Crystal	Symmetry	Method	Result
Ga5SbSc6	Cmmm, No. 65	r²SCAN	partial DOS of Sc 3d states at EF per eV and Sc atom 0.90; partial DOS of Ga 4s states at EF per eV and Ga atom 0.053; partial DOS of Ga 4p states at EF per eV and Ga atom 0.28; partial DOS of Sb 5s states at EF per eV and Sb atom 0.061; partial DOS of Sb 5p states at EF per eV and Sb atom 0.23
Al2CaPd	Cmcm, No. 63	r²SCAN	partial DOS of Ca 3d states at EF per eV and Ca atom 0.33; partial DOS of Pd 4d states at EF per eV and Pd atom 0.13; partial DOS of Al 3p states at EF per eV and Al atom 0.42
HfOsTi4	C2/m, No. 12	r²SCAN	partial DOS of Hf 5d states at EF per eV and Hf atom 0.47; partial DOS of Ti 3d states at EF per eV and Ti atom 0.83; partial DOS of Os 5d states at EF per eV and Os atom 0.12
Ag3Ba2Sr2	C2/m, No. 12	r²SCAN	partial DOS of Ba 5d states at EF per eV and Ba atom 0.90; partial DOS of Sr 4d states at EF per eV and Sr atom 0.71; partial DOS of Ag 4d states at EF per eV and Ag atom 0.021
Co8TaZr3	R3m, No. 160	r²SCAN	partial DOS of Zr 4d states at EF per eV and Zr atom 0.78; partial DOS of Ta 5d states at EF per eV and Ta atom 1.59; partial DOS of Co 3d states at EF per eV and Co atom 0.48
YCoGe	Pnma	r²SCAN	partial DOS of Y 4d states at EF per eV and Y atom 0.43; partial DOS of Co 3d states at EF per eV and Co atom 0.62; partial DOS of Ge 4s states at EF per eV and Ge atom 0.018; partial DOS of Ge 4p states at EF per eV and Ge atom 0.24
AlNiV2	P4/mmm, No. 123	r²SCAN	partial DOS of V 3d states at EF per eV and V atom 1.31; partial DOS of Ni 3d states at EF per eV and Ni atom 0.92; partial DOS of Al 3p states at EF per eV and Al atom 0.19
AgInY6	I4/mmm, No. 139	r²SCAN	partial DOS of Y 4d states at EF per eV and Y atom 0.52; partial DOS of Ag 4d states at EF per eV and Ag atom 0.041; partial DOS of In 5s states at EF per eV and In atom 0.006; partial DOS of In 5p states at EF per eV and In atom 0.53
Ag2Cl6Mn	P2_1/c, No. 14	r2SCAN+U	partial DOS of Ag 4d states at EF per eV and Ag atom 0.54; partial DOS of Mn 3d states at EF per eV and Mn atom 0.20; partial DOS of Cl 3p states at EF per eV and Cl atom 0.31
Ca4PdPt	P4/mmm	r²SCAN	partial DOS of Ca 3d states at EF per eV and Ca atom 0.21; partial DOS of Pd 4d states at EF per eV and Pd atom 0.033; partial DOS of Pt 5d states at EF per eV and Pt atom 0.039
Sr2LaMg	P4mm	r²SCAN	partial DOS of Sr 4d states at EF per eV and Sr atom 0.59; partial DOS of La 5d states at EF per eV and La atom 1.23; partial DOS of La 4f states at EF per eV and La atom 0.11
As2YZr	P4/mmm, No. 123	r²SCAN	partial DOS of Y 4d states at EF per eV and Y atom 0.31; partial DOS of Zr 4d states at EF per eV and Zr atom 0.85; partial DOS of As 4s states at EF per eV and As atom 0.006; partial DOS of As 4p states at EF per eV and As atom 0.11